| formula | space group | case | theory | remark | principal ²⁹Si hyperfine value (smallest in size) [MHz] | principal ²⁹Si hyperfine value (middle in size) [MHz] | principal ²⁹Si hyperfine value (largest in size) [MHz] |
|---|---|---|---|---|---|---|---|
| diamond cubic Si | Fd-3m | Fe_i defect, charge 0, spin 1, about Td symmetry, nucleus: Si with 4 Si at 2.36 Å, 6.09 Å from the atom with the most spin, mean of 24 alike | hybrid DFT (HSE06) | the isotropic part lacks core polarization | 0.72 | 1.11 | 1.35 |